Computed values

formula, space group, system, method, remark, result
Cs4Se2TeS3, Cc, "P1 chemical order, 38% hetero-pairs", PET-MAD-S 1.6 (machine-learned potential), doubtful: a label or description may not fit the structure that was computed, formation energy -0.98 eV/atom
C2H10BN, P21/c, -, DFT-LDA, doubtful, hole mass (harmonic mean over directions) 2.493 m_e
CGa4Cl6O, R3m, -, rVV10, -, volume 25.4 Å³/atom
Cu2MnI4, Fmm2, -, HSE06 hybrid DFT, -, net magnetic moment 0.00 μB/atom